{"formula": "cubic double perovskite Sr₂ZnWO₆", "case": "at p = 2 GPa", "xc": "PET-OMat-S (machine-learned potential)", "lowest Γ-point phonon frequency excluding acoustic modes (imaginary reported as negative) [cm-1]": -141.1}
{"formula": "Al2SeS", "case": "sheet, -2% biaxial strain in its plane", "xc": "r2SCAN meta-GGA", "lowest Γ-point phonon frequency excluding acoustic modes (imaginary reported as negative) [cm-1]": 76.16}
{"formula": "Pb₂CGe", "sg": "P-4m2", "xc": "PET-OMAD-S (machine-learned potential)", "lowest Γ-point phonon frequency excluding acoustic modes (imaginary reported as negative) [cm-1]": 20.91}
{"formula": "α-Ti", "xc": "RPBE", "lowest Γ-point phonon frequency excluding acoustic modes (imaginary reported as negative) [cm-1]": 137.0}
{"formula": "hexagonal InGaO₃", "sg": "P6₃/mmc", "xc": "DFT-LDA", "lowest Γ-point phonon frequency excluding acoustic modes (imaginary reported as negative) [cm-1]": 86.69}
{"formula": "TiWO₅", "sg": "Amm2", "xc": "PET-OMat-S (machine-learned potential)", "lowest Γ-point phonon frequency excluding acoustic modes (imaginary reported as negative) [cm-1]": -364.5}
{"formula": "Ti₄HfCN₄", "sg": "R3m", "xc": "PET-OMAD-S (machine-learned potential)", "lowest Γ-point phonon frequency excluding acoustic modes (imaginary reported as negative) [cm-1]": 107.1}
{"formula": "In2SeS", "case": "sheet", "xc": "r2SCAN meta-GGA", "lowest Γ-point phonon frequency excluding acoustic modes (imaginary reported as negative) [cm-1]": 42.29}